[PBEsol with spin-orbit coupling in second variation] Fe3Ni4Al (I4/mmm): orbital moment of the most magnetic atom in PBEsol = 0.048 μB